Task: estimate the r²SCAN+rVV10 result for tetrakis(tert-butoxo)hafnium adsorbed on a full inhibitor layer of butanal (bound by butanal → C4H7O* + ½ H2; 3.8 per nm²) on bare Ru(0001) (1.57 nm² cell) (remark: not checked against measurements).
Answer: energy of molecular adsorption, with negative values meaning bound -1.11 eV

Q: What does HSE06-D3(BJ)//r²SCAN+rVV10 give for H2 adsorbed on amorphous SiO2 with 4.1 OH per nm², carrying the product of O-H* + Ru(C6H6)(chd) → O-Ru(C6H6)(chd·H)* (1.45 nm² cell) (remark: not checked against measurements; one patch of a glass that a learned potential made; the precursor's own reaction is doubtful; the reference surface relaxed to a lower form; the slab has a lower form)?
A: The energy of molecular adsorption, with negative values meaning bound is -0.10 eV.

Task: estimate the HSE06-D3(BJ)//r²SCAN+rVV10 result for (tert-butyl)(dimethylamino)dimethylsilane adsorbed on non-crystalline HfO2 with 6.7 surface OH groups per square nanometer (1.19 nm² supercell) (remark: not checked against measurements; one patch of a glass that a learned potential made).
Answer: energy of molecular adsorption, with negative values meaning bound -1.33 eV

Q: What does rev-vdW-DF2//r²SCAN+rVV10 give for tetrakis(dimethylamido)molybdenum adsorbed on amorphous Al2O3 with 7.2 OH per nm² (1.11 nm² cell) (remark: not checked against measurements; a lower, reacted state exists; a structure isn't fully relaxed; one patch of a glass that a learned potential made; the slab has a lower form)?
A: The energy of molecular adsorption, with negative values meaning bound is -1.16 eV.

Task: estimate the RPBE//r²SCAN+rVV10 result for (dimethylamino)dimethyl(octyl)silane adsorbed on bare W(110) (1.48 nm² cell) (remark: not checked against measurements; crowded by its periodic images).
Answer: energy of molecular adsorption, with negative values meaning bound 0.93 eV

Task: estimate the ωB97M-V//r²SCAN+rVV10 result for Mo(CO)6 adsorbed on a full inhibitor layer of acetic acid (bound by AcOH + NH2* → C2H3O2* + NH3; 4.3 per nm²) on amorphous Si3N4 with 4.3×10¹⁴ cm⁻² NH2 and 4.3×10¹⁴ cm⁻² NH (1.16 nm² supercell) (remark: not checked against measurements; one patch of a glass that a learned potential made; the slab has a lower form).
Answer: energy of molecular adsorption, with negative values meaning bound -0.68 eV

Task: estimate the optB88-vdW//r²SCAN+rVV10 result for MoCl5 adsorbed on a full inhibitor layer of methanethiol (bound by MeSH → CH3S* + ½ H2; 7.8 per nm²), less one molecule per cell, on clean (110) surface of molybdenum (1.54 nm² supercell) (remark: not checked against measurements; the adsorbed precursor is ionized, so this holds only at about one per cell).
Answer: energy of molecular adsorption, with negative values meaning bound -2.31 eV

Q: What does HSE06-D3(BJ)//r²SCAN+rVV10 give for tricarbonyl(trimethylenemethane)ruthenium adsorbed on a full inhibitor layer of acetic acid (bound by AcOH + OH* → C2H3O2* + H2O; 5.7 per nm²) on wurtzite CoO(0001) with 5.7 bridging OH per nm² (a model of native cobalt oxide) (1.40 nm² supercell) (remark: not checked against measurements)?
A: The energy of molecular adsorption, with negative values meaning bound is -0.43 eV.

Q: What does r²SCAN+rVV10 give for Mo(C6H6)2 adsorbed on a full inhibitor layer of bis(dimethylamino)dimethylsilane (bound by SiMe2(NMe2)2 → SiC4H12N* + C2H6N*; 1.1 per nm²) on clean (100)-oriented TiN surface (1.78 nm² supercell) (remark: not checked against measurements; a structure isn't fully relaxed; its electronic state is in doubt)?
A: The energy of molecular adsorption, with negative values meaning bound is -0.71 eV.

Task: estimate the ωB97M-V//r²SCAN+rVV10 result for bis(ethylcyclopentadienyl)ruthenium adsorbed on a full inhibitor layer of ethanol (bound by EtOH + OH* → C2H5O* + H2O; 4.7 per nm²) on non-crystalline Ta2O5 with 4.7 surface OH groups per square nanometer (1.27 nm² supercell) (remark: not checked against measurements; one patch of a glass that a learned potential made; the slab has a lower form).
Answer: energy of molecular adsorption, with negative values meaning bound -0.74 eV

Q: What does r²SCAN+rVV10 give for (cyclopentadienyl)tris(dimethylamido)hafnium adsorbed on a full inhibitor layer of 3-hexyne (bound by hexyne → C6H9* + ½ H2; 2.7 per nm²) on clean (111) surface of copper (1.48 nm² supercell) (remark: not checked against measurements; the inhibitors move aside, over an unknown barrier)?
A: The energy of molecular adsorption, with negative values meaning bound is -0.85 eV.

Task: estimate the ωB97M-V//r²SCAN+rVV10 result for HfCl4 adsorbed on a full inhibitor layer of ethanol (bound by EtOH + OH* → C2H5O* + H2O; 4.5 per nm²), less one molecule per cell, on hydroxylated m-ZrO2(-111) slab carrying 4.5 bridging OH per nm² (1.33 nm² supercell) (remark: not checked against measurements; includes a rearrangement of the surface).
Answer: energy of molecular adsorption, with negative values meaning bound -3.33 eV